{"formula": "LuInF6", "sg": "P21/m, #11", "xc": "r2SCAN", "density ρ [g/cm³]": 7.23, "energy relative to the most stable decomposition products [meV per atom]": 12, "cohesive energy (E_coh) [eV per atom]": 5.09}
{"formula": "CsCdIn2As3", "sg": "P42/mmc, #131", "xc": "r2SCAN", "density ρ [g/cm³]": 5.33, "energy relative to the most stable decomposition products [meV per atom]": -6, "cohesive energy (E_coh) [eV per atom]": 2.63, "DOS at E_F [per eV per atom]": 0.00}
{"formula": "Sr2BeMnO5", "sg": "Imma, #74", "xc": "r2SCAN", "density ρ [g/cm³]": 5.19, "energy relative to the most stable decomposition products [meV per atom]": 100, "cohesive energy (E_coh) [eV per atom]": 5.48}
{"formula": "monoclinic TlInS2", "xc": "r²SCAN+rVV10", "density ρ [g/cm³]": 5.90, "energy relative to the most stable decomposition products [meV per atom]": 35, "cohesive energy (E_coh) [eV per atom]": 3.47}
{"formula": "NbO2", "sg": "P21/c, #14", "xc": "r2SCAN", "density ρ [g/cm³]": 6.37, "cohesive energy (E_coh) [eV per atom]": 6.78, "DOS at E_F [per eV per atom]": 0.073, "experiment": "NbO2 (tetragonal, I41/a): density 5.9 g/cm³ (theoretical density), cohesive energy 6.9272 eV per atom (0 K)"}
{"formula": "AgNbO3", "sg": "R-3, #148", "xc": "r²SCAN+rVV10", "density ρ [g/cm³]": 6.22, "energy relative to the most stable decomposition products [meV per atom]": 12, "cohesive energy (E_coh) [eV per atom]": 5.81, "experiment": "AgNbO3 (phase not stated): density 6.8 g/cm³ (theoretical (X-ray) density)"}
{"formula": "Y3Bi5O8I8", "sg": "Cmm2", "xc": "r²SCAN+rVV10", "density ρ [g/cm³]": 7.03, "cohesive energy (E_coh) [eV per atom]": 4.33}
{"formula": "Sr3Sn2Se5", "sg": "C2, #5", "xc": "r²SCAN+rVV10", "density ρ [g/cm³]": 5.03, "energy relative to the most stable decomposition products [meV per atom]": 37, "cohesive energy (E_coh) [eV per atom]": 4.21}
{"formula": "ReOsPt2Ag2", "sg": "P2/m, #10", "xc": "r2SCAN", "density ρ [g/cm³]": 17.61, "energy relative to the most stable decomposition products [meV per atom]": 40, "cohesive energy (E_coh) [eV per atom]": 5.53, "DOS at E_F [per eV per atom]": 0.59}
{"formula": "Li2SrCu2N2", "sg": "P4/mbm, #127", "xc": "r2SCAN", "density ρ [g/cm³]": 4.44, "energy relative to the most stable decomposition products [meV per atom]": 27, "cohesive energy (E_coh) [eV per atom]": 3.61}
{"formula": "Sr16CuHf15O45F3", "sg": "P1", "xc": "r2SCAN", "density ρ [g/cm³]": 7.44, "energy relative to the most stable decomposition products [meV per atom]": 36, "cohesive energy (E_coh) [eV per atom]": 6.82}
{"formula": "Fe10CoZn", "sg": "P4/mmm", "xc": "r2SCAN", "density ρ [g/cm³]": 8.01, "energy relative to the most stable decomposition products [meV per atom]": 16, "cohesive energy (E_coh) [eV per atom]": 4.44, "DOS at E_F [per eV per atom]": 0.56}